Simulation summary

At the r2SCAN level, CuAgAs2O4 (P1) shows a volumetric mass density of 5.011 g/cm3, an average nearest-neighbor distance of 1.848 Å, a unit cell dimension a of 4.564 Å, a unit-cell edge length b of 5.028 Å, a lattice parameter c of 6.620 Å and an average distance between Cu and its 4 nearest neighbours of 2.287 Å.

According to PBEsol, RhAsTe (Pca21) (remark: without LO-TO splitting) has a top zone-centre optical mode of 257 1/cm.

According to PBEsol, the (110) surface of RhCo (I41/amd) (9.0 Å film) has a calculated band gap Eg of 0.00 eV.

At the HSE06 level, a potassium atom occupying a strontium lattice site in SrGd2O4 (Fd-3m) (1 out of 4) shows a calculated max. energy gap near EF of 4.676 eV, a calculated HOMO-LUMO gap of 0.000 eV, a net spin magnetic moment per cell of 55 Bohr magnetons and a largest single-site spin moment (m_max) of 6.840 Bohr magnetons.